Computed values

Formula	System	Functional	Remark	Stacking energy relative to AbC AbC [meV per unit cell]
a parallel bilayer of HfSe2 on ZrSe2 midway between AbC AbC and AbC BcA stacking	sites lettered from the bottom, anions in capitals, strained to a common lattice	rev-vdW-DF2 in Quantum ESPRESSO on VASP's geometries	not checked against measurements; sensitive to the choice of valence shells	28.40